Calculated properties

With transition-state theory on rev-vdW-DF2//r²SCAN+rVV10, we obtain for the reaction [C2H5S]* + Hf(NMe2)4 → NMe2* + [C2H5S]Hf(NMe2)3 (Hf(NMe2)4 = tetrakis(dimethylamido)hafnium) at a full inhibitor layer of diethyl disulfide (bound by Et2S2 → 2 C2H5S*; 2.5 per nm²) on bare Ru(0001) (1.57 nm² cell, gas at 10 Pa) (remark: not checked against measurements; from a constrained structure, not a true saddle; with estimated vibrations) a base-10 logarithm of the unimolecular rate constant from the adsorbed state in s⁻¹ at 250 °C of -9.5.